First-principles data

Crystal  System  Method  Remark  Result
GaAlAs2 (P-4m2) with C on 6.25% of the Ga sites (6.8×10²⁰ cm⁻³)  ordered alloy, periodic array of neutral dopants, at the undoped r2SCAN lattice, no spin-orbit coupling  LAK on r²SCAN geometries  not checked against measurements; the conduction band edge is ill-defined  shift on doping of the lowest level into which the conduction band edge splits (majority spin) -1.091 eV; spectral weight of the lowest level into which the conduction band edge splits (majority spin) 18 %; shift on doping of the second-lowest level into which the conduction band edge splits (majority spin) -0.095 eV; spectral weight of the second-lowest level into which the conduction band edge splits (majority spin) 43 %; shift on doping of the third-lowest level into which the conduction band edge splits (majority spin) 0.100 eV; spectral weight of the third-lowest level into which the conduction band edge splits (majority spin) 17 %
4H-SiC:Be (P63mc, [Be] = 1.3×10²¹ cm⁻³, 2.78% of Si sites)  ordered array of neutral impurities on hexagonal (h) sites, 4 nearest-neighbor C, pure host's r2SCAN lattice, local symmetry 3m, spin-orbit coupling neglected  LAK on r²SCAN geometries  not checked against measurements; another form is close in energy, and other methods may prefer it  shift on doping of the lowest level into which the conduction band edge splits (minority spin) 0.100 eV; spectral weight of the lowest level into which the conduction band edge splits (minority spin) 84 %; shift on doping of the second-lowest level into which the conduction band edge splits (minority spin) 0.323 eV; spectral weight of the second-lowest level into which the conduction band edge splits (minority spin) 15 %